According to HSE06, Al2CTe in I-42d has a calculated direct gap E_g^dir of 1.40 eV.
At the the Boltzmann equation for a metal (on r²SCAN's electron-phonon coupling, with PBEsol's spin-orbit correction) level, Ti3SnN2 in P63/mmc shows a conduction-electron mean free path at room temperature calculated with r2SCAN plus any correction for spin-orbit interaction of 2.4 nm, an intrinsic (phonon-limited) resistivity ρ_e-ph at room temperature (r²SCAN plus SOC correction, if any) of 65.03 μΩ·cm, a ρ(300 K) for 8 nm × 8 nm wire (r2SCAN, SOC-corrected where applicable) of 77.1 μΩ·cm, a Drude scattering time τ at room temperature of 5.6 fs, a maximum-to-minimum directional resistivity ratio from r2SCAN with any spin-orbit coupling correction of 1.13 and a phonon-limited resistivity at room temperature along the most conductive direction (r2SCAN, with any spin-orbit correction) of 62.52 μΩ·cm.
At the r²SCAN+U level, monoclinic W₂O₅ in P2/m shows a theoretical density of 7.89 g cm⁻³, an energy relative to competing phases of 46 meV/atom and a density of states at the Fermi level of 0.13 per eV per atom.
At the HSE06 level, orthorhombic ZnMgO₂ in Pmc2₁ shows an atomic volume of 11.9 Å3/atom.
According to r²SCAN+U, cubic Cu₆GdNaO₈ in Pm3̄ has a largest local moment of 6.87 μ_B, a μ_0M_s of 0.00 T and a min(E_non-FM) − E_FM of -63 meV per magnetic atom.
At the r2SCAN level, a (101) slab of tetragonal AlNdBaO₄ in I4mm (remark: may be polar) shows an E_surf of 1.42 J m-2.
At the strained cells' levels (r²SCAN, without spin-orbit coupling) level, AlSiCN in P3m1 shows a hole deformation potential of 5.3 eV.
According to optB86b-vdW, orthorhombic ErSi in Cmcm has a theoretical density of 7.84 g cm⁻³, an energy relative to competing phases of -68 meV/atom and a density of states at the Fermi level of 0.49 per eV per atom. Measurements on it find a density of 7.852 g/cm³ (TlI type, X-ray).